Simulation summary

When Si3TeS2 (space group P3m1) is calculated with rev-vdW-DF2, the mean atomic volume is 20.5 Å3/atom. We ran DFT-r2SCAN on Au5Al4 (space group Immm, No. 71) and found that its mean atomic volume is 16.5 Å3/atom. We ran r2SCAN+rVV10 on MgC4N6 (space group Pnnm, No. 58) and found that its D_calc is 1.65 g/cm3 and its atomization energy per atom is 5.60 eV per atom. When ScMoO4 (space group C2/m) is calculated with an optimally tuned hybrid (PBE-based), the SR exact-exchange weight from optimal tuning is 19.3 % and the Wannier function spread (tuning orbital) is 4.75 Å². When ZrZnGa2 (space group P4/mmm, No. 123) is calculated with DFT-r2SCAN, the mean atomic volume is 16.5 Å3/atom. When the (10-10) surface of MgZn4Te5 (space group P3m1) is calculated with HSE06, as a correction to r2SCAN+rVV10, the ionization potential from the HSE06 hybrid functional is 5.72 eV and the depth of the HSE06 conduction band minimum below the vacuum level is 3.43 eV. When ScCr6Ge6 (space group Amm2, No. 38) is calculated with DFT-r2SCAN, the D_calc is 6.66 g/cm3, the formation energy with respect to competing phases is -7 meV per atom, the atomization energy per atom is 3.88 eV per atom and the D(E_F) is 0.29 per eV per atom. When Sr7PdSn8F48 (space group Fm-3m) is calculated with r2SCAN0 (remark: the magnetic order is undecided), the largest atomic magnetic moment is 1.59 Bohr magnetons and the spontaneous magnetization is 0.02 T. We ran DFT-r2SCAN on YAlO3 (space group Pnma, No. 62) and found that its D_calc is 5.35 g/cm3, its formation energy with respect to competing phases is -2 meV per atom and its atomization energy per atom is 6.88 eV per atom. Measurements on it find a density of 5.35 g/cm³ (orthorhombic perovskite). When LuAlO3 (space group P63cm, No. 185) is calculated with an optimally tuned hybrid with spin-orbit coupling, the calculated E_g is 6.87 eV. When Ge3AsP2 (space group C2/m) is calculated with the study of doping limits (r2SCAN+rVV10, against HSE06's band edges), the n-type doping limit below the conduction band minimum is 0.14 eV and the p-type pinning energy relative to the VBM is -0.30 eV. We ran DFT-r2SCAN on the (1 1 1) surface of FeCo3 (space group Pm-3m, No. 221) and found that its molecular H2O adsorption energy (DFT, r2SCAN) is -0.53 eV. We ran the study of adsorption in HSE06 (starting from r2SCAN's structures) on the (111) surface of Ba3Sn5 (space group Cmcm) and found that its hybrid-DFT (HSE06) adsorption energy for *H is -0.085 eV, its HSE06 adsorption energy of CO is -0.32 eV and its HSE06 adsorption energy of H relative to that of CO is 0.24 eV. We ran DFT-r2SCAN on the (1 1 0) surface of Ni4Zn3Si (space group Im-3m, No. 229) (remark: on the NiZn side of (110), next to Ni) and found that its dissociation barrier of adsorbed H2 (r2SCAN) is 0.02 eV and its r2SCAN dissociative adsorption energy of H2 (adjacent fragments) is -1.00 eV. We ran the study of doping limits (r2SCAN, against HSE06's band edges) on MgSnP2 (space group I-42d, No. 122) and found that its p-type pinning energy relative to the VBM is 0.65 eV and its n-type doping limit below the conduction band minimum is 0.18 eV. When Rh3ZnAl2 (space group P4/mmm, No. 123) is calculated with DFT-r2SCAN, the magnetic moment is 0.00 μB/atom. We ran DFT-r2SCAN on Mg2ZnTe3 (space group Cc, No. 9) and found that its enthalpy of formation is -0.88 eV per atom. When a neutral sulfur monovacancy (V(S)) in In6S7 (space group P21/m, No. 11) (μ_S at the S-rich limit) is calculated with DFT-r2SCAN, the defect formation enthalpy ΔH_f is 2.15 eV. When Ruddlesden-Popper BaLa2Fe2O7 is calculated with DFT-r2SCAN, the shear modulus is 77 GPa and the Young's modulus is 199 GPa. When Gd3Ni6Sn2 (space group Im-3m, No. 229) is calculated with DFT-r2SCAN, the K_0 is 101 GPa. When Ag16Zn8HfSi7O32 (space group P1, No. 1) is calculated with r2SCANh, the D_calc is 6.18 g/cm3 and the formation energy with respect to competing phases is 34 meV per atom. We ran DFT-r2SCAN on the (2 1 1) surface of ZnGa2SnP4 (space group I-42m, No. 121) and found that its surface formation energy is 0.95 J/m². When Ca6Zn2O (space group P21/c, No. 14) is calculated with r2SCAN+rVV10, the enthalpy of formation is -0.77 eV per atom. We ran r2SCAN+rVV10 on NiVF6 (space group R-3) and found that its D_calc is 4.10 g/cm3, its formation energy with respect to competing phases is -24 meV per atom and its atomization energy per atom is 4.71 eV per atom.